At the HSE06, intrinsic part, bands filled at 300 K level, tetragonal Hf3Si2 (space group P4/mbm) shows a spin-Hall conductivity (SHC) at the HSE06 level of -312 ħ/e S/cm and a collinear spin Hall conductivity from HSE06 with spins parallel to the spin current of 29 ħ/e S/cm.

At the HSE06, intrinsic part, bands filled at 300 K level, rhombohedral Pt3Se2 (space group R32) shows a spin-Hall conductivity (SHC) at the HSE06 level of 306 ħ/e S/cm and a collinear spin Hall conductivity from HSE06 with spins parallel to the spin current of 101 ħ/e S/cm.